{"compound": "amorphous InGaZnO_x (In/Ga/Zn molar ratio 2/3/1)", "system": "O atom (bonded to 1 In and 2 Ga at 1.86 to 2.30 Å), defect-free, quenched sample 5", "method": "LAK on r2SCAN geometries", "remark": "such values missed their lab check; a learned potential made the glass", "quadrupole coupling C_Q of ¹⁷O [MHz]": 5.45}